Task: estimate the HSE result for Sr4Ga2Al [R-3m].
Answer: computed band gap 0.00 eV

Q: What does HSE give for YLaAl2Si2 [P-3m1]?
A: The computed band gap is 0.00 eV.

Task: estimate the r²SCAN+D3(BJ)-ATM result for Hg3ZnSeS2Te [Cm] (remark: doubtful: the gap is so narrow that the bands may be crossed or inverted).
Answer: computed band gap 0.12 eV

Task: estimate the HSE result for NaSe (sodium diselenide) [P-1].
Answer: computed band gap 1.96 eV

Task: estimate the vdW-DF-cx result for InGa3AlSb5 [R3m].
Answer: computed band gap 0.00 eV

Task: estimate the HSE result for ordered Mg0.5Cd0.5S [R3m] (uniaxially strained by +1% along [0001], zero transverse strain).
Answer: computed band gap 2.92 eV

Task: estimate the GGA-PBEsol result for BePb3S2Te2 [R3m].
Answer: computed band gap 0.39 eV

Q: What does r²SCAN give for CaRh2GaSi [I4mm] (P = 5 GPa)?
A: The computed band gap is 0.00 eV.